DFT results

At the SevenNet-l3i5 (machine-learned potential) level, Ag2AlGaO4 (P2/m) shows an enthalpy of mixing ΔH_mix from the R-3m end members AgGaO2 and AgAlO2 of 4.908 meV/atom.